Calculated properties

According to r2SCAN's bands and phonons, by Fröhlich's formula, ilmenite-type magnesium metastannate has a Fröhlich parameter max(α<sub>e</sub>, α<sub>h</sub>) with r²SCAN phonons of 3.8.